crystal  symmetry  functional  result
famatinite-type In0.75Ga0.25As  -  PET-OMat-S+D3(BJ) (machine-learned potential)  polycrystalline shear modulus in the Voigt-Reuss-Hill approximation 26.10 GPa; modulus of elasticity (Hill average) 67.64 GPa; elastic stiffness constant C11 77.59 GPa; elastic stiffness constant C12 44.11 GPa; elastic stiffness constant C13 43.97 GPa; elastic stiffness constant C33 77.24 GPa
SmCsSe2  R-3m  PET-OMat-S (machine-learned potential)  polycrystalline shear modulus in the Voigt-Reuss-Hill approximation 20.03 GPa; modulus of elasticity (Hill average) 49.98 GPa; elastic stiffness constant C11 61.90 GPa; elastic stiffness constant C12 17.10 GPa; elastic stiffness constant C13 19.41 GPa; elastic stiffness constant C33 61.49 GPa
Ba2HfNbSe6  P4/mmm  MACE-MPA-0 (machine-learned potential)  polycrystalline shear modulus in the Voigt-Reuss-Hill approximation 22.33 GPa; modulus of elasticity (Hill average) 59.54 GPa; elastic stiffness constant C11 102.9 GPa; elastic stiffness constant C12 38.95 GPa; elastic stiffness constant C13 38.14 GPa; elastic stiffness constant C33 99.47 GPa
Fe4Ni5Pt  C2/m  EAM (force field)  polycrystalline shear modulus in the Voigt-Reuss-Hill approximation 54.54 GPa; modulus of elasticity (Hill average) 146.9 GPa; Poisson's ratio νH in the Hill approximation 0.347; longitudinal acoustic velocity (polycrystalline average) 4.723 km/s; shear sound speed (polycrystalline) 2.287 km/s; θD from elastic constants 340.6 K
GaHf6NSc  F-43m  PET-OMat-S (machine-learned potential)  polycrystalline shear modulus in the Voigt-Reuss-Hill approximation 52.83 GPa; modulus of elasticity (Hill average) 138.0 GPa; elastic stiffness constant C11 170.8 GPa; elastic stiffness constant C12 92.15 GPa; elastic stiffness constant C44 64.36 GPa; Poisson's ratio νH in the Hill approximation 0.306
KBe4As3  P4/mmm  LDA  polycrystalline shear modulus in the Voigt-Reuss-Hill approximation 33.17 GPa; modulus of elasticity (Hill average) 82.32 GPa; elastic stiffness constant C11 152.3 GPa; elastic stiffness constant C12 6.75 GPa; elastic stiffness constant C13 23.31 GPa
Nb5Mn4Rh  P4/mmm  PET-OMat-S (machine-learned potential)  polycrystalline shear modulus in the Voigt-Reuss-Hill approximation 65.19 GPa; modulus of elasticity (Hill average) 176.8 GPa; elastic stiffness constant C11 334.6 GPa; elastic stiffness constant C12 122.5 GPa; elastic stiffness constant C13 159.8 GPa; elastic stiffness constant C33 292.8 GPa
Ag3Ni2  I4/mmm  EAM (force field)  polycrystalline shear modulus in the Voigt-Reuss-Hill approximation 34.04 GPa; modulus of elasticity (Hill average) 92.41 GPa; Poisson's ratio νH in the Hill approximation 0.357; longitudinal acoustic velocity (polycrystalline average) 3.962 km/s; shear sound speed (polycrystalline) 1.867 km/s; θD from elastic constants 253.7 K